Computed values

| Crystal | Space group | Method | Remark | Result |
|---|---|---|---|---|
| orthorhombic ZrTa2C3 (zirconium tantalum carbide) | Cmcm | PET-OMat-S (machine-learned potential) | - | formation energy from the elements -0.8 eV/atom |
| tetragonal RuPdGe (ruthenium palladium germanide) | P4/nmm | WC | doubtful | magnetic moment per atom 0.0 μ_B/atom |
| tetragonal LiMnAsO4 | I-4 | PET-OMat-S (machine-learned potential) | - | mean atomic volume 14 Å3/atom |
| Hg5S3Se2 | I-4m2 | PBEsol | - | lowest zone-center optical phonon frequency (negative if imaginary) 17.01 1/cm |